Calculated properties

| compound | case | functional | remark | maximum atom-resolved spin moment [μ_B] |
|---|---|---|---|---|
| tetragonal molybdenum(IV) oxide | (101) slab, 7.8 Å film | DFT (PBEsol) | doubtful: differences from other cells or methods may come from unequal k-meshes, smearings or other settings | 0.000 |